Computed values

| Crystal | System | Method | Remark | Electron-impact ionization rate coefficient (Maxwellian electrons, kT = 2 eV) [m³/s] | Electron-impact ionization rate coefficient (Maxwellian electrons, kT = 3 eV) [m³/s] | Electron-impact ionization rate coefficient (Maxwellian electrons, kT = 5 eV) [m³/s] | Electron-impact ionization rate coefficient (Maxwellian electrons, kT = 10 eV) [m³/s] |
|---|---|---|---|---|---|---|---|
| gaseous Pd(allyl)2 | name: bis(allyl)palladium | binary-encounter-Bethe (BEB) theory on Hartree-Fock orbitals with an ωB97M-V threshold | not checked against measurements; Hartree-Fock's electronic state may differ from DFT's | 8.4e-16 | 5.3e-15 | 2.9e-14 | 1.4e-13 |
| gaseous SiBr3I | name: tribromoiodosilane | binary-encounter-Bethe (BEB) theory on Hartree-Fock orbitals with an ωB97M-V threshold | not checked against measurements | 6.1e-16 | 5e-15 | 3.2e-14 | 1.5e-13 |
| gaseous CCl3O | name: trichloromethoxy radical | binary-encounter-Bethe (BEB) theory on Hartree-Fock orbitals with an ωB97M-V threshold | not checked against measurements | 1.2e-16 | 1.4e-15 | 1.1e-14 | 6.9e-14 |
| gaseous LaO(OH) | name: hydroxooxolanthanum | binary-encounter-Bethe (BEB) theory on Hartree-Fock orbitals with an ωB97M-V threshold | not checked against measurements; Hartree-Fock's electronic state may differ from DFT's | 4.6e-16 | 3e-15 | 1.6e-14 | 7.1e-14 |
| gaseous SiF(NH2)2 | name: diamidofluorosilicon | binary-encounter-Bethe (BEB) theory on Hartree-Fock orbitals with an ωB97M-V threshold | not checked against measurements | 3.4e-16 | 2e-15 | 1.1e-14 | 5.6e-14 |
| gaseous MoMe3 | name: trimethylmolybdenum | binary-encounter-Bethe (BEB) theory on Hartree-Fock orbitals with an ωB97M-V threshold | not checked against measurements; Hartree-Fock's electronic state may differ from DFT's | 5.6e-16 | 3.8e-15 | 2.3e-14 | 1.1e-13 |
| gaseous CrCl | name: chromium monochloride | binary-encounter-Bethe (BEB) theory on Hartree-Fock orbitals with an ωB97M-V threshold | not checked against measurements; Hartree-Fock's electronic state may differ from DFT's | 3.8e-16 | 2.5e-15 | 1.4e-14 | 6e-14 |
| gaseous ZnHCl | name: chlorohydridozinc | binary-encounter-Bethe (BEB) theory on Hartree-Fock orbitals with an ωB97M-V threshold | not checked against measurements | 1.4e-16 | 1.3e-15 | 9.1e-15 | 4.7e-14 |
| gaseous Zn(NCO)2 | name: bis(isocyanato)zinc | binary-encounter-Bethe (BEB) theory on Hartree-Fock orbitals with an ωB97M-V threshold | not checked against measurements | 1.3e-16 | 1.3e-15 | 9.4e-15 | 5.7e-14 |
| gaseous In(allyl)3 | name: tris(allyl)indium | binary-encounter-Bethe (BEB) theory on Hartree-Fock orbitals with an ωB97M-V threshold | not checked against measurements | 1.3e-15 | 8e-15 | 4.2e-14 | 2e-13 |
| gaseous MgH(tBu) | name: (tert-butyl)hydridomagnesium | binary-encounter-Bethe (BEB) theory on Hartree-Fock orbitals with an ωB97M-V threshold | not checked against measurements | 7.1e-16 | 4.4e-15 | 2.4e-14 | 1.1e-13 |
| gaseous Ru(NMe2)3 | name: tris(dimethylamido)ruthenium | binary-encounter-Bethe (BEB) theory on Hartree-Fock orbitals with an ωB97M-V threshold | not checked against measurements; its ionization threshold is unsure; Hartree-Fock's electronic state may differ from DFT's | 9.8e-16 | 6.5e-15 | 3.8e-14 | 1.9e-13 |